melt-quenched amorphous InGaZnO4 (quench rate 270 K/ps), Ga atom (bonded to 4 O at 1.83 to 1.90 Å), defect-free, melt-quenched sample 5 | r2SCAN with semicore states (remark: such values missed their lab check; a learned potential made the glass) | ⁷¹Ga quadrupolar coupling constant C_Q: 23.4 MHz